Simulation summary

[binary-encounter-Bethe (BEB) theory on Hartree-Fock orbitals with an ωB97M-V threshold] gaseous PI3, name: phosphorus triiodide (remark: not checked against measurements): total electron impact ionisation cross-section at 70 eV = 18.4 Å², total electron impact ionisation cross-section at 100 eV = 16.8 Å², total electron impact ionisation cross-section at 200 eV = 12.1 Å², total electron impact ionisation cross-section at 500 eV = 6.59 Å², total electron impact ionisation cross-section at 1000 eV = 3.87 Å²
[optB88-vdW//r2SCAN+rVV10] a-Si3N4 with 4.3 NH2/nm² and 4.3 NH/nm², reaction [C4H10O3Si]H* + HfCl4 → [C4H10O3Si]HfCl3* + HCl at a full inhibitor layer of butyltrihydroxysilane (bound by Si(nBu)(OH)3 + NH2* → SiC4H11O3* + NH3; 3.4 per nm²), 1.16 nm² cell (remark: not checked against measurements; its edge-sharing tetrahedra may be unusually reactive; one patch of a glass that a learned potential made; the slab has a lower form): ΔEr for non-interacting reactants going to non-interacting products = -0.59 eV